First-principles data

At the r2SCAN+rVV10 level, AsEt3 adsorbed on bare Cu(111) (coverage 0.67 per nm², intact) (remark: this method missed its lab check) shows an adsorption energy, defined as E(adsorbate/surface) − E(surface) − E(free adsorbate) of -1.79 eV.

According to rev-vdW-DF2, *Al(N(CH3)2)2Cl → *Al(N(CH3)2)2 + *Cl on Al3Sc(111) (Al/Sc termination) has a breaking Al-Cl bond distance at the TS of 2.81 Å, a transition-state imaginary-mode wavenumber with immobile slab atoms, sign dropped of 67 cm-1, a net adsorbate charge at the transition state from Bader analysis of -0.74 e and a ΔZPE‡ (forward) of -0.06 eV.

According to PBEsol ΔSCF on r2SCAN+rVV10 geometries, an O atom (bonded to O and Si of the surface) of reacted atomic O (turned into HO2 (with OH from the slab, on Si)) on 4H-SiC(0001), with one OH on each top Si atom (coverage 1.02 per nm²) (remark: an idealized termination; other products may be lower; less sure, as electrons probably drifted into a level that the hole pulls down) has an O 1s binding energy (referenced to the vacuum level of the adsorbate-free surface, calibrated to one measured line) of 537.56 eV.

At the r2SCAN ΔSCF on r2SCAN+rVV10 geometries level, an O atom (bonded to C, and to Al of the surface; accepting an H bond from O) of intact adsorbed acetylacetone (enol) on amorphous Al2O3 with a surface OH density of 7.2 nm⁻² (areal coverage of 0.90 per square nanometer) (remark: one small patch, and a learned potential made the glass; the surface is metastable, as it has a lower form) shows an O 1s binding energy (referenced to the vacuum level of the adsorbate-free surface, calibrated to one measured line) of 537.96 eV, a XPS chemical shift of O 1s from the substrate component of 1.93 eV, an initial-state O 1s chemical shift referenced to the substrate signal of 1.86 eV and an O 1s final-state shift vs. the substrate line of 0.07 eV.

At the ωB97X-D3(BJ) level, the gas-phase reaction HfCp2Cl2 + HOSiH2OSiH2OH → Hf(OSiH2OSiH2OH)CpCl2 + CpH (path: direct proton transfer from the second OH; second reactant: a molecular model of a pair of neighbouring silanols; surface modeled: silica) shows an entropy change at 298 K and 1 bar from the separated reactants to the singlet activated complex of step 1 of 2 of -225.1 J/(mol K) and a ΔE_ZPE (separated reactants → transition state of singlet step 1 of 2) of -9.7 kJ/mol.

According to PBEsol (partly with r2SCAN force constants) + T-matrix and Boltzmann transport, Li substituting for Sn in rutile SnO2 (space group P42/mnm) (N_defect = 1e20 cm^-3, charge state -3, free-carrier scattering omitted) (remark: the same calculation in r2SCAN missed its lab check on dopants that give free carriers) has a mean rate of pure mass-difference scattering of phonons by defects at 1.5 THz of 0.71 ns⁻¹, a mean rate of pure mass-difference scattering of phonons by defects at 2 THz of 2.3 ns⁻¹, a mean rate of pure mass-difference scattering of phonons by defects at 3 THz of 13 ns⁻¹, a mean rate of pure mass-difference scattering of phonons by defects at 4 THz of 38 ns⁻¹, a mean rate of pure mass-difference scattering of phonons by defects at 6 THz of 54 ns⁻¹ and a mean rate of pure mass-difference scattering of phonons by defects at 8 THz of 58 ns⁻¹.

According to rev-vdW-DF2, SiCl2I* dissociation to SiCl2* + I* on Si-terminated PtSi(011) (cell axes ordered b < a < c) has a breaking Si-I bond distance at the TS of 2.87 Å, a transition-state imaginary-mode wavenumber with immobile slab atoms, sign dropped of 41 cm-1, a net adsorbate charge at the transition state from Bader analysis of -0.04 e and a ΔZPE‡ (forward) of -0.02 eV.

According to HSE06 on r2SCAN geometries, an In atom (with a share of the trapped electrons; neighbours O at 2.16, 2.18, 2.20 and 2.29 Å; nearest metal Ga at 2.64 Å; 2.96 Å from the defect) at interstitial H (charge -1; as a hydroxyl; nearest metals Zn at 2.7 Å, In at 2.8 Å, Ga at 2.8 Å, In at 3.0 Å and Zn at 3.1 Å) in amorphous InGaZnO4 with a low mass density of 5.24 g cm⁻³ (remark: such values missed their lab check, which had only other elements; a learned potential made the glass; metals trap two of the electrons, and in HSE06 such forms are almost never as stable as charge +1; includes a lasting rearrangement of the glass) has a quadrupole coupling constant C_Q of ¹¹⁵In of -298 MHz and an asymmetry parameter η of the electric field gradient tensor of 0.23.

At the PBEsol on rescaled r2SCAN geometries level, H trapped at a vacancy of B in hexagonal TiB2 (space group P6/mmm) (H in 1-fold B coordination) (remark: not checked against measurements) shows a binding energy of interstitial hydrogen to the vacancy excluding ZPE (positive for attraction) of 1.67 eV and a H–vacancy binding energy (relative to interstitial H, positive for attraction, with r2SCAN ZPE correction) of 1.73 eV.

According to r2SCAN+rVV10//rev-vdW-DF2, Al(CH3)3I* → Al(CH3)2I* + CH3* on Al-terminated θ-CuAl2(001) (remark: this method puts whole depositions too far uphill) has a reaction energy E_rxn, non-interacting separate adsorbates of -0.52 eV.

According to r2SCAN+rVV10, a full inhibitor layer of butanal (bound by butanal → C4H7O* + ½ H2) on clean tungsten (110) surface (A = 1.48 nm², θ = 4.0 molecules nm⁻²) (remark: this method missed its lab check on layers' densities and losses) has a mean per-molecule reaction energy (ΔE) of -2.11 eV and a reaction energy for returning the most weakly bound molecule to the layer of -1.94 eV.

At the rev-vdW-DF2 level, V_N–Ge_B pair in isolated 1L h-BN (remark: not checked against measurements) shows a binding energy of the complex (neutral pair from neutral constituents, positive = bound) of 4.43 eV.